First-principles data

According to DFT-HSE06, Y-on-Hf substitutional defect near the amorphous HfO2/amorphous InGaZn4O7 heterointerface (5-coordinated site (all O) in amorphous HfO2, 0.7 Å away from interface 1) (remark: one site in one model; involves a charge at which the stack's own anions bond to each other; this method missed its lab check) has an E(+1/-1) − EV, with EV of amorphous InGaZn4O7 of 1.65 eV, a trap depth below the conduction band of amorphous InGaZn4O7, +1/-1 transition of 0.82 eV, an E(+1/-1) − EV, with EV of amorphous HfO2 of 1.38 eV and a trap depth below the conduction band of amorphous HfO2, +1/-1 transition of 4.18 eV.